First-principles data

Q: What does PBEsol (partly with r2SCAN force constants) + T-matrix and Boltzmann transport give for the phosphorus interstitial (P<sub>i</sub>) in β-Ga<sub>2</sub>O<sub>3</sub> in C2/m, no. 12 (q = +5, w/o free-carrier scattering, directional avg.) (remark: the same calculation in r2SCAN missed its lab check on dopants that give free carriers; the defect's scattering is probably a little low; rough, as a distortion around the defect is nearly unstable)?
A: The critical defect density n<sub>c</sub> for a 10% loss of lattice thermal conductivity (LTC) at 300 K is 5.2e+18 cm^-3 and the critical defect density n<sub>c</sub> for a 50% loss of lattice thermal conductivity (LTC) at 300 K is 8.3e+19 cm^-3.

Q: What does HSE06 (partly with r2SCAN force constants) + T-matrix and Boltzmann transport give for the nickel interstitial (Ni<sub>i</sub>) in bixbyite In<sub>2</sub>O<sub>3</sub> in Ia-3, no. 206 (charge state +2, 2 unpaired electrons, free-carrier scattering neglected) (remark: the same calculation in r2SCAN missed its lab check on dopants that give free carriers; the defect's scattering is probably a little low; leaves out scattering by the defect's spin or reorientation)?
A: The critical defect density n<sub>c</sub> for a 10% loss of lattice thermal conductivity (LTC) at 300 K is 5.9e+19 cm^-3.

Task: estimate the PBEsol (partly with r2SCAN force constants) + T-matrix and Boltzmann transport result for a sulfur dopant on an antimony site (S<sub>Sb</sub>) in zinc-blende GaSb (defect charge +1, carrier-phonon scattering not included) (remark: the same calculation in r2SCAN missed its lab check on dopants that give free carriers; the defect's scattering is probably a little low; the host's gap nearly or wholly closes in this functional).
Answer: critical defect density n<sub>c</sub> for a 10% loss of lattice thermal conductivity (LTC) at 300 K 2.3e+19 cm^-3 and critical defect density n<sub>c</sub> for a 50% loss of lattice thermal conductivity (LTC) at 300 K 3.4e+20 cm^-3

Q: What does PBEsol (partly with r2SCAN force constants) + T-matrix and Boltzmann transport give for tellurium on a lattice site (Te<sub>Ge</sub>) in diamond-cubic Ge in Fd-3m, no. 227 (+1 charge state with 1 unpaired e⁻, excluding scattering by free carriers) (remark: the same calculation in r2SCAN missed its lab check on dopants that give free carriers; leaves out scattering by the defect's spin or reorientation; from a small supercell, whose images affect the defect strongly; the host's gap nearly or wholly closes in this functional)?
A: The critical defect density n<sub>c</sub> for a 10% loss of lattice thermal conductivity (LTC) at 300 K is 1.8e+19 cm^-3 and the critical defect density n<sub>c</sub> for a 50% loss of lattice thermal conductivity (LTC) at 300 K is 3.2e+20 cm^-3.